First-principles data

Formula, Space group, Functional, net magnetization [Bohr magnetons per atom]
AsBiSTe2, R3m, rev-vdW-DF2, 0.0
Ti5Cd2C3, R-3m, PBEsol, 0.0